compound, symmetry, case, functional, remark, result
monolayer boron phosphide on a polar monolayer of CuInP2Se6, -, "2×2 on 1×1 cells, the polar layer strained to fit, the polar layer's dipole towards boron phosphide, which lies on its side with the Cu", rev-vdW-DF2, not checked against measurements; sensitive to the choice of valence shells, interlayer binding energy 17.68 meV/Å²; interlayer spacing between the facing atomic planes 3.560 Å
"SiI4 adsorbed on bare cubic TaN(100), distorted", -, "coverage 0.65 per nm², reacted: split into SiI2 (on Ta) and 2 × I (on Ta), 2 I-Si bonds opened", vdW-DF2, "the same calculation in r2SCAN+rVV10 missed its lab check; the thin slab distorts; the surface is metastable, as it has a lower form; other products may be lower", reactive adsorption energy from the gas (negative if exothermic) -4.65 eV
"amorphous Si2N2O with surface densities of 1.7 NH2, 3.4 OH and 3.4 NH per nm²", -, "F atom (in C2HF3O2; bonded to C; one of 3 alike) of reacted CF3COOH (inserted into a surface Si-N bond), coverage 0.85 per nm²", HSE06 ΔSCF on r²SCAN+rVV10 geometries, "not checked against measurements; one small patch, and a learned potential made the glass; the surface is metastable, as it has a lower form; other products may be lower", core-level F 1s binding-energy shift (relative to F bonded to C in gaseous CF3COOH) -1.46 eV
the reaction MoO2(acac)2* → MoO2(acac)* + acac* on Mo(110) precovered with 4.6 H per nm², -, "1.75 nm² cell, acac: acetylacetonate", r²SCAN+rVV10//rev-vdW-DF2, "the same calculation in rev-vdW-DF2 missed its lab check on clean surfaces' barriers; an adsorbed state may be short-lived; the barrier may be too high, as the path starts above the reactants' lowest state; only an estimate, as no saddle converged; further bonds break past the saddle", activation barrier from the adsorbed reactant 1.12 eV
"Si(111), with one H on each top Si atom", -, "ordered monolayer of the alkene C13H27N (Si-H* + R-CH=CH2 → Si-CH2CH2R*, R = 11-aminoundecyl), 3.13 molecules per nm², 2 per cell", rev-vdW-DF2, this kind of calculation missed its lab check; such tilts were far too large, mean tilt of the tails from the surface normal 58 degrees
"vacancy-compensated In-doped Pca2₁ ZrO2, In on 6.25% of cation sites and vacancies on 1.56% of O sites", -, "clamped to the polar phase's (001) plane at +2% biaxial strain, in its own lowest orientation, one quasi-random Zr30In2O63 cell", r2SCAN, not checked against measurements, energy relative to the polar Pca21 film -12.9 meV per formula unit
an O vacancy near the interface of orthorhombic Hf0.5Zr0.5O2(100) on amorphous Al2O3, -, "5.9 Å into the orthorhombic Hf0.5Zr0.5O2 from interface 1, total charge +1, reaction: H in the O vacancy → the vacancy + H on a nearby anion", HISS, one path at one site in one model; not checked against measurements, forward barrier 3.04 eV; reverse barrier 0.10 eV; reaction energy (final less initial state) 2.94 eV
Ga2O3 with an amorphous structure, -, "O atom (of a hydroxyl; neighbours Ga at 1.87 Å (which has 4 O), Ga at 1.98 Å (5 O); H at 0.983 Å; 0.98 Å from the defect) at interstitial H (charge +1; as a hydroxyl; nearest metals Ga at 2.4 Å, Ga at 2.5 Å, Ga at 2.8 Å, Ga at 3.0 Å and Ga at 3.1 Å)", r²SCAN with a full core hole, such values missed their lab check; a learned potential made the glass; includes a lasting rearrangement of the glass, shift of the onset of the O K-edge absorption (relative to the same atom without the defect) 0.84 eV; shift of the centroid of the O K-edge absorption (relative to the same atom without the defect) 1.23 eV
W_Si close to the Si4O5N2–Si(001) interface, -, "1.4 Å into the amorphous Si4O5N2 from interface 2, at a site bonded to 1 N + 3 O, Fermi level at the VBM of Si, against bcc W and Si", r2SCAN, one site in one model; includes a wider rearrangement of the stack; its rebonding leaves an atom further out short of a bond; not checked against measurements, formation energy (charge -1) 5.51 eV; formation energy (charge -2) 6.67 eV
one Re atom on free-standing monolayer 1H-MoS2 with O in place of both S atoms of one column, -, "where it lands, in a periodic sheet of 81 atoms", r²SCAN+rVV10, -, highest filled level relative to the vacuum (on the atom's side) -5.15 eV; lowest empty level relative to the vacuum (on the atom's side) -4.51 eV
AlAs, -, "(V_{Al}–O_{As}) defect complex, charge 0, C3v symmetry, local vibrational mode: the 2nd highest of 5", r2SCAN, the ground state's spin is unsure; may lie within the host's longitudinal optical band, isotope shift of the harmonic wavenumber (¹⁸O in place of ¹⁶O at the defect's O) -3.5 cm-1
monoclinic (P21/c) Hf0.5Zr0.5O2 with Al on 6.25% of the cation sites and Ta on 6.25% of the cation sites, -, "clamped to the polar phase's (001) plane at +2% biaxial strain, in its own lowest orientation, one quasi-random Hf14Zr14Al2Ta2O64 cell", HSE06 on r²SCAN+rVV10 geometries, not checked against measurements, computed band gap (counting any defect levels) 5.21 eV
single Si adatom on the Ag(100) surface, -, -, r²SCAN+rVV10, -, distance to the nearest Ag atom (at the easiest hop's saddle) 2.36 Å; height above the clean surface's outermost atom (at the easiest hop's saddle) 1.68 Å; Bader charge (at the easiest hop's saddle) 0.34 e; magnitude of its Hirshfeld spin moment (at the easiest hop's saddle) 0.00 μB
"SiO2(101) (α-cristobalite, OSiMe3: 2.4 nm⁻², OH: 2.4 nm⁻²)", -, "C atom (in a molecule with no bond to the surface; bonded to 2 C; one of 2 alike) of intact adsorbed 3-hexyne, coverage 0.61 per nm²", HSE06 ΔSCF on r²SCAN+rVV10 geometries, "its lab check passed, but had no case like this; one of several forms of this termination; at best metastable, as a reacted form is lower", "core-level C 1s binding energy (from the vacuum level of the adsorbate-free surface, calibrated to one measured line) 289.53 eV"
"amorphous mixed oxide of indium, gallium and zinc in the atomic proportions 1:1:2", -, "O atom (bonded to 1 In, 1 Ga and 2 Zn at 1.86 to 2.14 Å), defect-free, quenched sample 7", r²SCAN with semicore states, such values missed their lab check; a learned potential made the glass, quadrupole coupling C_Q of ¹⁷O -4.00 MHz
a shorted capacitor of polar (Pca21) Hf0.5Zr0.5O2 (001) between O-ended IrO2(100) electrodes, -, "8 cation planes thick, ordered alloy, rutile IrO2 strained to fit the film, abrupt single-domain model, polarization counted from cubic fluorite, with 1/2 N added for each outermost cation at its top interface, polarized away from the top interface", r²SCAN+rVV10, not checked against measurements; an electrode reconstructed, out-of-plane polarization in the film's middle as a share of the bulk's 72 %
bare Rh(111), -, "Co atom (bonded to H and 4 C, and to 3 Rh of the surface) of intact adsorbed CoCp2, coverage 1.01 per nm²", r²SCAN on r²SCAN+rVV10 geometries, "partly dissociated, with a bond stretched by over 18%; includes a rearrangement of the slab", Bader charge of Co (ground state) 0.60 e; local spin moment of Co (ground state) -1.78 μB
MnCl2 (bulk), R-3m, "etch reaction MnCl2(s) + H(Me2amd)(g) → MnCl(Me2amd)(g) + HCl(g) (Me2amd = N,N'-dimethylacetamidinate)", ωB97M-V//r²SCAN+rVV10, only r2SCAN+rVV10 has a lab check's verdict, overall reaction energy per atom removed 2.82 eV
the reaction RuF5* → RuF4* + F* on Ru/Si-terminated CsCl-type RuSi(110) precovered with 16.5 Ru per nm², -, 0.97 nm² cell, rev-vdW-DF2, this method missed its lab check on clean surfaces' barriers; the program warned about an electronic state; it may split as it lands, activation barrier from the adsorbed reactant 0.41 eV
4H-CSi, -, "(Si_{C}–Si_{C}) defect complex, 4H polytype, charge +2, Cs symmetry, local vibrational mode: the highest of 3, in a phonon gap", HSE06 at r²SCAN's lattice, "its lab check passed, but had no case like this", harmonic wavenumber 667 cm-1
BaTiO3–BaZrO3 perovskite superlattice with (001) orientation, -, "2 and 2 cation planes in turn, stress-free", HSE06 on r²SCAN+rVV10 geometries, not checked against measurements, energy relative to 0.5 perovskite BaTiO3 + 0.5 perovskite BaZrO3 18.9 meV per formula unit
amorphous In-Ga-Zn oxide (In:Ga:Zn = 2:3:1), -, "Ga atom (bonded to 5 O; 3.93 Å from the defect) (the higher in coupling of 2 such) at an O vacancy holding one H (charge +1; as H on metal; the missing O was bonded to 2 Ga and 1 Zn; nearest metals Ga at 1.7 Å, Ga at 1.7 Å, Zn at 2.6 Å, Ga at 3.5 Å and Zn at 3.5 Å)", HSE06 on r²SCAN geometries, such values missed their lab check; a learned potential made the glass; includes a lasting rearrangement of the glass, quadrupole coupling C_Q of ⁷¹Ga -7.8 MHz
2H-stacked MoSe2 (P63/mmc) in which ruthenium substitutes for 4.17% of the molybdenum atoms (impurity density 6.7×10²⁰ cm⁻³), -, "bulk layered crystal, periodic array of neutral dopants, at the undoped r2SCAN+rVV10 lattice, site symmetry mm2, no spin-orbit coupling", HSE06 on r²SCAN+rVV10 geometries, not checked against measurements, computed band gap of the undoped host 1.387 eV
SiH2I2 on Co/Si-terminated CoSi(100) with preadsorbed Cp (1.9 nm⁻²), -, 1.56 nm² cell, rev-vdW-DF2, it may split as it lands, shortest bond from adsorbate Si to surface Co 2.18 Å; shortest bond from adsorbate H to surface Co 1.54 Å; shortest bond from adsorbate I to surface Co 2.61 Å; longest I-Si bond length within the adsorbate 2.71 Å; longest Si-H bond length within the adsorbate 1.84 Å